Q: What does r2SCAN give for Ce5Mg41 (I4/m)?
A: The mean net atomic charge of Ce from Bader analysis is 0.99 e and the mean net atomic charge of Mg from Bader analysis is -0.05 e.

Q: What does r2SCAN give for Ru2AlSn (P4/mmm)?
A: The 400–700 nm absorption cross section per volume of a sphere in water in the small-particle limit is 13 μm²/μm³ and the 700–1350 nm absorption cross section per volume of a sphere in water in the small-particle limit is 12 μm²/μm³.